First-principles data

With DFT-PBEsol, we obtain for AgCdScSe3 (Cm) a formation enthalpy of -0.79 eV atom⁻¹.